wurtzite GaN (P63mc), Mn on Ga's site, charge +1, spin 3/2, about Cs symmetry, nucleus: Ga with 4 N at 1.93 to 2.00 Å, 3.21 Å from the atom with the most spin, mean of 2 alike by hybrid DFT (HSE06) (remark: the isotropic part lacks core polarization) -> A_iso(⁶⁹Ga) 26.3 MHz, axial hyperfine coupling constant b of ⁶⁹Ga (with A∥ = a + 2b) 1.52 MHz
β-gallium oxide (C2/m, No. 12), Al_Ga-Ti_Ga, charge 0, spin 1/2, on the Ga site with 6 O at a mean 2.00 Å and the Ga site with 6 O at a mean 2.00 Å, about C1 symmetry, nucleus: Ga with 4 O at 1.83 to 1.87 Å, 3.29 Å from the atom with the most spin by DD-PBE0 on HSE06 geometries (remark: rough, as it's sensitive to the k-mesh; the isotropic part lacks core polarization) -> A_iso(⁶⁹Ga) 43.4 MHz, axial hyperfine coupling constant b of ⁶⁹Ga (with A∥ = a + 2b) 1.44 MHz
zinc-blende gallium phosphide, point defect Os_Ga, charge 0, spin 1/2, about C3v symmetry, nucleus: Ga with 4 P at 2.36 Å, 7.78 Å from the atom with the most spin, mean of 3 alike by hybrid DFT (HSE06) (remark: the isotropic part lacks core polarization) -> A_iso(⁶⁹Ga) 20.4 MHz, axial hyperfine coupling constant b of ⁶⁹Ga (with A∥ = a + 2b) 0.95 MHz
HfZrO4 (Pc), Ga on Hf's site next to Y on Zr's site, polar orthorhombic phase, Hf and Zr in alternate (001) planes, charge -1, spin 1/2, about C1 symmetry, nucleus: Ga with 6 O at 1.98 to 2.06 Å, part of the defect, 2.0 Å from the atom with the most spin by hybrid DFT (HSE06) (remark: this charge is never the stable one; the isotropic part lacks core polarization) -> A_iso(⁶⁹Ga) -81.1 MHz, axial hyperfine coupling constant b of ⁶⁹Ga (with A∥ = a + 2b) 0.84 MHz
zinc-blende gallium arsenide (F-43m, No. 216), Be_Ga-V_As, charge +1, spin 1/2, about Cs symmetry, nucleus: Ga with 4 As at 2.45 to 2.47 Å, 4.04 Å from the atom with the most spin by PBEsol on HSE06 geometries (remark: this charge is never the stable one; the isotropic part lacks core polarization) -> A_iso(⁶⁹Ga) 56.6 MHz, axial hyperfine coupling constant b of ⁶⁹Ga (with A∥ = a + 2b) 4.07 MHz
zinc-blende SiGe (F-43m), Ga on Si's site next to Ga on Si's site, an ordered alloy, charge -1, spin 1/2, about C2v symmetry, nucleus: Ga with 4 Ge at 2.42 to 2.45 Å, part of the defect, 2.44 Å from the atom with the most spin, mean of 2 alike by hybrid DFT (HSE06) (remark: the cell is far too small for this state; the isotropic part lacks core polarization) -> A_iso(⁶⁹Ga) -24.6 MHz, axial hyperfine coupling constant b of ⁶⁹Ga (with A∥ = a + 2b) 20.3 MHz
IGZO (InGaZnO4) (P2/m, No. 10), Li_Zn-F_i, Ga and Zn ordered in rows, charge -1, spin 1/2, about C1 symmetry, nucleus: Ga with 4 O at 1.82 to 1.87 Å, 1.82 Å from the atom with the most spin by r2SCAN on HSE06 geometries (remark: the isotropic part lacks core polarization; in a test radical the isotropic part was over 25% off the all-electron value) -> A_iso(⁶⁹Ga) -84.7 MHz, axial hyperfine coupling constant b of ⁶⁹Ga (with A∥ = a + 2b) 1.27 MHz